Simulation summary

compound & symmetry & case & functional & result & experiment \\
\hline
rock-salt BaO & Fm-3m & +1.5% shear strain between [001] and [110] & LDA & calculated band gap 1.76 eV & unstrained BaO (rocksalt, Fm-3m): band gap = 4.0 eV \\
RhIn & C2/m, monoclinic & - & PBEsol & density of states within about 0.2 eV of the Fermi level 0.568 states/eV per atom; mean Fermi velocity 4.798 10⁵ m/s & - \\